Simulation summary

At the HSE06 level, the Rh_Mg defect in zinc-blende MgSe (1 in 27) shows a calculated E_gap (HOMO-LUMO) of 2.133 eV, a total magnetization of the cell of 3 μ_B and a largest on-site spin moment of 1.875 μ_B.

According to WC, the O_i[0] defect in AlGa2In3Sb6 [P2, monoclinic] (24-atom cell) has a calculated E_gap (HOMO-LUMO) of 0.036 eV.

At the LDA level, the Ta_Al defect in rhombohedral AlBiO3 [R3c, rhombohedral] (1 in 8) (remark: doubtful: the k-points may have missed a band edge, or a crossing of bands) shows a calculated E_gap (HOMO-LUMO) of 0.347 eV.

At the LDA level, the C_N defect (site 2 of 4) in GaN8Sc7 [C2/m, monoclinic] (1 in 24) shows a calculated E_gap (HOMO-LUMO) of 0.000 eV.

According to LDA, Hf4S3Se7Sn [P3m1, trigonal] has a calculated E_gap (HOMO-LUMO) of 0.172 eV.

At the LDA level, Mn substituting for W in 2H-WTe2 [P63/mmc] (1 in 8) shows a calculated E_gap (HOMO-LUMO) of 0.000 eV.

At the LDA level, Bi substituting for Sn (site 2 of 5) in Sn5Ge8Si [Cm] (1 in 15) shows a calculated E_gap (HOMO-LUMO) of 0.000 eV.

According to HSE06, the Va_F[0] defect (4-fold site) in F6KMnRb2 [I4/m, tetragonal] (30-atom cell) has a calculated E_gap (HOMO-LUMO) of 2.193 eV, a total magnetization of the cell of 13 μ_B and a largest on-site spin moment of 4.307 μ_B.